First-principles data

According to PBE0, Te5Se3O18 (R3) (remark: doubtful: it includes the strain energy of another functional's geometry) has an energy of mixing from Te4O9 and Se4O9 in the R-3 structure of -30.83 meV/atom.
According to MACE-MPA-0 (machine-learned potential), tetragonal Sc2AuZn (P4/mmm) (remark: without LO-TO splitting) has a highest zone-center phonon of 179 cm⁻¹.
At the PBEsol level, tetragonal RuCo2NiSi8 (P4/mmm) (+1% biaxial strain parallel to (001)) (remark: doubtful) shows a density of states within about 0.4 eV of the Fermi level of 0.366 states/eV per atom.
According to r2SCAN, rhombohedral Ga2NP (R3m) (+3% biaxial (0001) strain at constant perpendicular cell length) has an energy relative to the unstrained cell of 22.16 meV/atom and a mean in-plane stress, positive in tension of 7.099 GPa.
According to r2SCAN, hexagonal HfV2B6 (P6/mmm) has a density of 7.465 g/cm³, a mean distance to the nearest neighbour of 1.922 Å, a lattice constant a of 5.265 Å, a lattice constant c of 3.199 Å and a mean distance from the V site to its 12 nearest neighbours of 2.364 Å.
At the LDA level, rhombohedral Ga2NAs (R3m) (under 6 GPa) shows a density of states within about 0.2 eV of the Fermi level of 0.133 states/eV per atom.
According to LDA, cubic ZrAgZn2 (Fm-3m) has a lowest optical phonon at the zone centre (negative if imaginary) of 147.4 cm⁻¹.
At the PBEsol on HSE06 bands + SOC level, trigonal Ga2AlP2As (P3m1) (+1.2% biaxial strain parallel to (0001)) shows an electron mobility at 300 K (mean over directions) of 432.8 cm²/(V s), an electron mobility at 300 K (in the strained plane, on average) of 617.3 cm²/(V s), an electron mobility at 300 K (normal to the strained plane) of 63.59 cm²/(V s), a hole mobility at 300 K (mean over directions) of 276.4 cm²/(V s), a hole mobility at 300 K (in the strained plane, on average) of 158.1 cm²/(V s) and a hole mobility at 300 K (normal to the strained plane) of 513.0 cm²/(V s).
According to r2SCAN, Zr8Co2NiPt (P422) has a formation energy of -0.37 eV per atom.
According to SevenNet-0 (machine-learned potential), orthorhombic La2Pt2Zn (Immm) (remark: doubtful: it relaxed to a cell whose proportions differ from the given one's by over 8%) has a shear modulus (Hill average) of 12.14 GPa, a Young's modulus (Hill average) of 34.78 GPa, a Poisson's ratio (Hill average) of 0.433, a longitudinal speed of sound in a polycrystal of 3.134 km/s, a transverse speed of sound in a polycrystal of 1.079 km/s and an elastic Debye temperature of 127.8 K.
At the optB86b-vdW level, orthorhombic RuPtO4 (Cmmm) shows a density of states within about 0.4 eV of the Fermi level of 0.546 states/eV per atom, a spin polarisation near the Fermi level of 6.53 % and a largest spin moment on one atom of 0.277 μB.
According to r2SCAN+rVV10, RbClF (I4/mmm) has a volume of 23.9 Å³ per atom.
According to PBEsol+DMFT, half-Heusler TiPtGe (F-43m) has a largest lasting moment of a d shell in the paramagnet of 0.058 μB and a largest instantaneous moment of a d shell of 1.573 μB.
According to PBEsol, Al2NP (Pmn21) (remark: without LO-TO splitting) has a highest zone-center phonon of 620 cm⁻¹.
According to optB86b-vdW, tetragonal IrSn2 (I4/mcm) has a density of states within about 0.2 eV of the Fermi level of 0.364 states/eV per atom and an energy relative to the Fm-3m structure of 40.44 meV/atom.
At the r2SCAN level, cubic Ti6Sn2O (Fm-3m) shows a lattice constant a of 8.324 Å, a density of 6.226 g/cm³ and a mean distance to the nearest neighbour of 2.317 Å.